At the r2SCAN on HSE06 geometries level, a defect pair of substitutional F on the O site and a F interstitial defect in monoclinic zirconia (P2$_{1}$/c, No. 14) (charge +1, spin 1/2, on the O site with 3 Zr at a mean 2.09 Å, about C1 symmetry, nucleus: Zr with 7 O at 2.06 to 2.32 Å and 1 F at 2.18 Å, 2.24 Å from the atom with the most spin) (remark: the isotropic part lacks core polarization; in a test radical the isotropic part was over 25% off the all-electron value) shows an axial ⁹¹Zr hyperfine coupling b (A∥ = a + 2b) of -1.37 MHz.

According to DFT-HSE06, a defect pair of substitutional W on the Hf site and a H interstitial defect in HZO (Pc, No. 7) (polar orthorhombic phase, Hf and Zr in alternate (001) planes, charge -1, spin 1, about C1 symmetry, nucleus: Zr with 7 O at 2.04 to 2.26 Å, 3.41 Å from the atom with the most spin) (remark: hardly checked against measurements for such a metal; the isotropic part lacks core polarization) has an axial ⁹¹Zr hyperfine coupling b (A∥ = a + 2b) of -0.44 MHz.